{"formula": "SnGeSe2", "sg": "P21/m", "case": "two-dimensional crystal, 2 layers", "xc": "rev-vdW-DF2", "electron affinity χ [eV]": 4.22}
{"formula": "Ga2S2Te", "sg": "I41md", "xc": "DFT (r2SCAN)", "computed largest gap near EF [eV]": 2.391, "computed energy of the lowest unoccupied state relative to the highest occupied state [eV]": 2.391}
{"formula": "(10-10) LaPtIn surface", "sg": "P-62m", "case": "20.2 Å film", "xc": "DFT-PBE", "mean nearest-neighbour (NN) spacing [angstrom]": 2.936, "film thickness (nucleus to nucleus) [angstrom]": 18.52, "shortest interatomic distance d_min [angstrom]": 2.806}
{"formula": "W4S7Se", "sg": "Cm", "case": "neutral W_i, 24-atom cell", "xc": "r2SCAN+rVV10", "remark": "doubtful: the cells may differ in a second way, such as a distortion that only some of them made, so their differences needn't come from the stated change", "computed energy of the lowest unoccupied state relative to the highest occupied state [eV]": 0.000}
{"formula": "theta-Al2O3", "sg": "C2/m", "case": "(001) surface, 10.9 Å film", "xc": "DFT-PBEsol", "computed bandgap energy [eV]": 2.78, "measured": "bulk Al2O3 (θ, C2/m): band gap = 7.4 eV"}
{"formula": "Al3PAs2", "sg": "P3m1", "case": "(11-20) surface, 10.0 Å film", "xc": "HSEsol", "valence band maximum below the vacuum level [eV]": 5.96}
{"formula": "(100) ZrTa2 surface", "sg": "I4/mmm", "case": "8.4 Å film", "xc": "DFT-PBEsol", "work function Φ [eV]": 3.53}
{"formula": "MoW2S6", "case": "two-dimensional crystal", "xc": "rSCAN", "valence band maximum below the vacuum level [eV]": 6.05}
{"formula": "In4AlP2As3", "sg": "Cm", "xc": "PET-OMAD-S (machine-learned potential)", "formation energy per atom [eV per atom]": -0.25}
{"formula": "HfSeTe", "sg": "P3m1", "case": "two-dimensional crystal, 1 layer", "xc": "rev-vdW-DF2", "cleavage energy Ecl [J/m^2]": 0.36}
{"formula": "LiSbO2", "sg": "P4mm", "case": "two-dimensional crystal, 2 layers", "xc": "PBE0@PBE", "computed lowest direct band-gap energy E_dir [eV]": 3.939}
{"formula": "FeCoNi", "sg": "I4mm", "case": "(110) surface, 8.7 Å film", "xc": "DFT-PBEsol", "work function Φ [eV]": 4.72}
{"formula": "(110) Fe2CoNi surface", "sg": "P4/mmm", "case": "4.0 Å film", "xc": "DFT (LDA)", "mean nearest-neighbour (NN) spacing [angstrom]": 2.319, "film thickness (nucleus to nucleus) [angstrom]": 2.171, "shortest interatomic distance d_min [angstrom]": 2.308}
{"formula": "ScAl3N4", "sg": "P-43m", "xc": "DFT (LDA)", "directionally averaged hole effective mass (harmonic mean) [m₀]": 1.873}
{"formula": "ThSiO4", "case": "slab cut parallel to the (110) plane, about 13 Å thick, with Se for the outermost O", "xc": "DFT-PBEsol", "mean nearest-neighbour (NN) spacing [angstrom]": 1.850, "vertical height h between the lowest and highest atoms [angstrom]": 13.50, "distance from a substituted site to the nearest host atom in the film [angstrom]": 2.234}
{"formula": "Ti2MoSi6", "sg": "C222", "case": "Fe_Mo, 1 in 4", "xc": "DFT-PBE", "unit-cell edge length a [angstrom]": 4.674, "cell parameter along the b axis [angstrom]": 8.156, "c-axis lattice parameter [angstrom]": 6.500, "⟨d⟩ from the doped site to its 10 NNs [angstrom]": 2.621, "ΔV_atom/V_atom [%]": -1.104}